DFT (r2SCAN) predicts that an N dangling-bond site backed by two Si with H added, close to the Si3N4/polar-Al0.25Ga0.75N interfaces (a-Si3N4/Al0.25Ga0.75N(000-1) N-face, interface 2, 4.6 Å into the a-Si3N4) (remark: one site in one model; shallow levels aren't counted; a lower structure may be missing) has a stable charge from the valence band maximum to the conduction band minimum of Al0.25Ga0.75N of 0.00 e.